Computed values

GGA-PBE run on monoclinic Na3LiC2O6 (No. 8) finished: average bond length from Na to its 6 closest atoms = 2.472 Å, average bond length from Li to its 6 closest atoms = 2.327 Å
r²SCAN run on In4GaSb5 (I-4m2), (100) surface, 7.0 Å film finished: IP = 4.8 eV